First-principles data

According to rev-vdW-DF2, *CHOH → *COH + *H over Ru(10-15) (remark: this method missed its lab check) has an activation barrier from the adsorbed reactant of 0.34 eV. At the optB88-vdW//rev-vdW-DF2 level, the reaction MoOCl* → MoCl* + O* on Mo(321) (remark: the same calculation in rev-vdW-DF2 missed its lab check) shows an activation barrier from the adsorbed reactant of 0.62 eV. At the r²SCAN+rVV10//rev-vdW-DF2 level, I atom transfer from adsorbed SiH3I to the Si-terminated (112) surface of tetragonal WSi2, leaving SiH3* (remark: the same calculation in rev-vdW-DF2 missed its lab check) shows an activation barrier from the adsorbed reactant of 0.15 eV and an energy of the transition state relative to the gas-phase reactant of -0.37 eV. At the optB88-vdW//rev-vdW-DF2 level, the reaction cyclo[CH(SiH)CHCHCHCH]* → cyclo[CH(Si)CHCHCHCH]* + H* on Si-terminated NbSi2(10-12) (remark: the same calculation in rev-vdW-DF2 missed its lab check) shows an activation barrier from the adsorbed reactant of 0.03 eV. According to RPBE//rev-vdW-DF2, the reaction Mo(NH)* → MoN* + H* on Mo/N-terminated β-Mo2N(001) (remark: the program warned about an electronic state) has an activation barrier from the adsorbed reactant of 0.88 eV. At the rev-vdW-DF2 level, the decomposition of adsorbed SiH4 to adsorbed SiH3 and adsorbed H on silicon-terminated C54 TiSi2(111) with 8.8 preadsorbed bromine atoms per square nanometer (cell cross-section 1.36 nm^2) (remark: this method missed its lab check on clean surfaces' barriers; the surface itself rearranges; the layer rearranges into a lower form than its reference; the layer has a lower arrangement that the search missed; the barrier may be too high, as the path starts above the reactants' lowest state; counts from the reactant's rearranged layer; the top may be too high, as its layer is in a higher form than the reactant's; the search may have missed a lower arrangement of the layer; may include a further rebuilding of the surface; the layer is metastable) shows an activation barrier from the adsorbed reactant of 1.24 eV. According to r²SCAN+rVV10//rev-vdW-DF2, *WOCl3 → *WOCl2 + *Cl over W(110) (remark: the same calculation in rev-vdW-DF2 missed its lab check; further bonds break past the saddle) has an activation barrier from the adsorbed reactant of 0.18 eV. According to optB88-vdW//rev-vdW-DF2, AlCl2(a) → AlCl(a) + Cl(a) on IrAl(110)-Al/Ir (remark: the same calculation in rev-vdW-DF2 missed its lab check) has an activation barrier from the adsorbed reactant of 0.31 eV. According to rev-vdW-DF2, the reaction Ti(C2H5)F3* → Ti(C2H4)F3* + H* on Al-terminated γ-TiAl(110) (remark: this method missed its lab check; the barrier may be too low, as DFT didn't follow the whole path) has an activation barrier from the adsorbed reactant of 0.74 eV. At the r²SCAN+rVV10//rev-vdW-DF2 level, the reaction cyclo[C(CH3)CH2CH2CHCH]* → MeCpH* + H* on Rh(211) (MeCpH: 1-methylcyclopentadiene) (remark: the same calculation in rev-vdW-DF2 missed its lab check; the slab's lower magnetic state isn't used) shows an activation barrier from the adsorbed reactant of 0.16 eV. At the optB88-vdW//rev-vdW-DF2 level, SiCl2N(C(CH3)(NCH3))(CH3)* → SiClN(C(CH3)(NCH3))(CH3)* + Cl* on the Ru/Si-terminated (110) surface of CsCl-type RuSi (remark: the same calculation in rev-vdW-DF2 missed its lab check) shows an activation barrier from the adsorbed reactant of 0.98 eV. At the RPBE//rev-vdW-DF2 level, H2O* → OH* + H* on O-precovered, Si-terminated CoSi2(111) (10.8 O/nm²) (cell cross-section 1.12 nm^2) (remark: the surface itself rearranges; the layer rearranges into a lower form than its reference; the layer has a lower arrangement that the search missed; the barrier may be too high, as the path starts above the reactants' lowest state; counts from the reactant's rearranged layer; the top may be too high, as its layer is in a higher form than the reactant's; may include a further rebuilding of the surface) shows an activation barrier from the adsorbed reactant of 1.79 eV.